Calculated properties

When a N_{O} center in rhombohedral lanthanum aluminium oxide (space group R-3c, rhombohedral) is calculated with DD-RSH-CAM, the d_min(N–O), q = +3 is 1.43 Å, the N off-site displacement, q = +3 is 1.40 Å, the d_min(N–Al), q = 0 is 1.95 Å, the N off-site displacement, q = 0 is 0.02 Å, the d_min(N–Al), q = -1 is 1.90 Å and the N off-site displacement, q = -1 is 0.02 Å.
When a Br_{O} center in monoclinic hafnium(IV) oxide (charge +2, spin 1/2, on the O site with 3 Hf at a mean 2.08 Å, about C1 symmetry, nucleus: O with 3 Hf at 2.04 to 2.15 Å, 2.64 Å from the atom with the most spin) is calculated with HSE (remark: this charge is never the stable one), the principal component of A(¹⁷O) with the smallest absolute value is -1.36 MHz, the ¹⁷O principal hyperfine coupling constant (middle by magnitude) is -1.61 MHz, the oxygen-17 hyperfine interaction tensor eigenvalue farthest from zero is -19.8 MHz and the A_iso^core(¹⁷O) is 5.05 MHz.
We ran r²SCAN on interstitial Sn diffusion in MoC (molybdenum monocarbide) (space group P-6m2, hexagonal) and found that its QTAIM charge of Sn in the ground-state configuration is 0.11 e, its μ(Sn) in the lowest-energy state is 0 μ_B, its ground-state relaxation volume is 23.1 Å^3, its shortest Sn–Mo interatomic distance in the most stable configuration is 2.42 Å and its shortest Sn–C interatomic distance in the most stable configuration is 2.86 Å.
When interstitial H near the interface of nitrided SiO2 on Si0.75Ge0.25(110) strained to Si (9.5 Å into Si0.75Ge0.25 from interface 1, Si coordination 2 (charge +1) and 1 (charge -1)) is calculated with TASK (remark: one site in one model; a metastable level in HSE06; the same calculation in HSE06 missed its lab check), the (+1/0) charge transition level above the VBM of Si0.75Ge0.25 is 0.51 eV and the (0/-1) charge transition level above the VBM of Si0.75Ge0.25 is 0.22 eV.
When an individual Os atom on the (100) surface of Au is calculated with RPBE (remark: the same calculation in r2SCAN+rVV10 missed its lab check on metal adatoms; the adatom is metastable, as it's lower once it enters or rearranges the surface), the adatom binding energy relative to the free atom (negative = bound) is -3.710 eV.
We ran r2SCAN on r2SCAN+rVV10 geometries on the reaction C=C + HCl → C(Cl)-CH of one molecule with one C=C bond in hydrogenated amorphous carbon (a-C:H) with 36% H (modelled as C96H54) (at one 1.36 Å bond picked as typical, with the attacked C bonded to 3 C, and the double bond's other C to 3 C at angles of 117° and 117° to the bond) (remark: the same calculation in r2SCAN+rVV10 missed its lab check on reaction energies; the glass is a bond-switching model) and found that its ΔE_r with respect to the isolated gas molecule and the empty glass host (exothermic if < 0) is 1.59 eV.
We ran optB88-vdW on rev-vdW-DF2 geometries on an ordered monolayer of the thiol C10H5F17S (R-SH → RS* + ½ H2, R = 1H,1H,2H,2H-perfluorodecyl) on clean palladium (111) surface (coverage 2.54 molecules nm⁻², 1 per surface cell) (remark: not checked against measurements; r2SCAN+rVV10's magnetism here may be an artefact) and found that its ΔE_rxn per molecule (vs uncoated surface + gas, negative if favourable) is -2.73 eV.
We ran HSE06 (relaxed in HSE06) + transition-state theory with r2SCAN prefactors on H at an interstitial site in amorphous In-Al-Zn oxide (In:Al:Zn = 3:1:2 at. ratio) (154-atom model no. 5) (remark: a learned potential made the glass; the activation energy is too high, to judge by measurements on In-Ga-Zn oxides) and found that its activation energy of the defect's diffusivity at charge +1, 100 to 400 °C is 1.17 eV and its base-10 logarithm of the diffusivity prefactor D_0 in cm²/s in the +1 charge state, 100–400 °C is -1.8.
We ran B3LYP-D4/C-PCM on the third intermediate in the aqueous cleavage of the Si-N bond of Si(OSiH3)3-NHSiH3 (a cluster model of silicon oxynitride) by water (helped by NH3) (3 further explicit waters, etchant at 1 mol/L, associative path; at this point: adduct) and found that its d(Si–N) for the bond to the leaving group is 2.040 Å.
We ran G0W0@ωB97X-D3(BJ)//ωB97X-D3(BJ) on gaseous GeF(dmamp) (name: (1-dimethylamino-2-methyl-2-propoxo)fluorogermanium) and found that its vertical ionization energy from occupied level 13 (counted from the HOMO, degenerate levels as one) is 14.4 eV, its vertical ionization energy from occupied level 14 (counted from the HOMO, degenerate levels as one) is 14.7 eV, its vertical ionization energy from occupied level 15 (counted from the HOMO, degenerate levels as one) is 15.0 eV, its vertical ionization energy from occupied level 16 (counted from the HOMO, degenerate levels as one) is 15.1 eV, its vertical ionization energy from occupied level 17 (counted from the HOMO, degenerate levels as one) is 15.5 eV and its vertical ionization energy from occupied level 18 (counted from the HOMO, degenerate levels as one) is 15.8 eV.
When V in solid solution in TaC (tantalum(IV) carbide) (space group Fm-3m, cubic) (chemical potentials bounded by the elemental phases or spontaneous vacancy formation, competing compounds not considered) is calculated with optB86b-vdW on r2SCAN geometries (remark: not checked against measurements), the equilibrium activation energy for diffusion by the interstitial mechanism, relative to its most stable site (Ta-rich limit) is 8.82 eV and the equilibrium activation energy for diffusion by the interstitial mechanism, relative to its most stable site (C-rich limit) is 9.42 eV.
When HfO2 (polar orthorhombic, No. 29) doped with Y and Ta on 6.25% and 6.25% of the cation sites respectively (Hf28Y2Ta2O64 SQS supercell, one configuration, matched to the polar phase's (001) plane at +2% biaxial strain, own lowest-energy orientation) is calculated with r2SCAN+rVV10, the effective coordination number around O is 3.3 and the average bond length of O is 2.136 Å.
We ran HSE06//r2SCAN+rVV10 on GaN(0001) with F at three quarters of a monolayer relative to top Ga, after HF adsorption of 5.7 per nm² (surface area of 1.05 nm² per cell) (remark: a rebuilt layer, which a real surface needn't reach; the polar slab has an unscreened field) and found that its vacuum potential energy step change from the unmodified surface, relative to the deep-slab potential is -0.46 eV.
We ran LAK on r2SCAN geometries on a Zn atom (bonded to 4 O; to 5 O without the defect; 2.31 Å from the defect) at an O vacancy (charge 0; the missing O was bonded to 2 In and 2 Zn; nearest metals Zn at 1.7 Å, In at 1.9 Å, In at 2.3 Å, Zn at 2.3 Å and Zn at 2.9 Å) in amorphous InZnO_x (In/Zn = 1/5) (remark: such values missed their lab check; a learned potential made the glass; it may ionize in a larger cell) and found that its ⁶⁷Zn quadrupolar coupling constant C_Q is 14.0 MHz.
When a nearest-neighbor Zr_{Al}–N_{i} pair in wurtzite aluminium nitride (space group P63mc, hexagonal) (charge +1, spin 1/2, about C1 symmetry, nucleus: N with 1 N at 1.34 Å, 1 Al at 1.79 Å and 1 Zr at 2.06 Å, part of the defect and with the most spin) is calculated with HSE, the principal component of A(¹⁴N) with the smallest absolute value is -7.12 MHz, the nitrogen-14 hyperfine interaction tensor eigenvalue with the middle absolute value is -9.06 MHz, the ¹⁴N hyperfine A-tensor eigenvalue with the largest absolute value is 82.3 MHz and the core contribution to A_iso(¹⁴N) is -30.1 MHz.
We ran RPBE//rev-vdW-DF2 on the reaction Ir(MeCp)(cod)* → Ir(cyclo[CCH2CH2CHCHCH2CH2CH])(MeCp)* + H* on Ir(211) precovered with 7.7 O per nm² (1.82 nm² cell, cod: 1,5-cyclooctadiene) and found that its E_TS relative to the gas-phase reactant is 4.55 eV.